| Crystal | Symmetry | Functional | Result |
|---|---|---|---|
| CdAc2N2Br2 | C2/m | r2SCAN + SOC | SOC-induced valence-band spin splitting 0.00 meV; valence-band spin-splitting constant 0.00 eV Å; conduction band spin-splitting energy 0.00 meV; conduction-band spin-splitting coefficient α 0.00 eV Å |
| Tl2CeUS4 | P2/m | r2SCAN+rVV10 | convex hull distance ΔE_hull 57 meV/atom; E_coh 4.92 eV atom⁻¹; mass per unit volume 6.87 g/cm³; SOC-corrected formation energy -1.448 eV atom⁻¹ |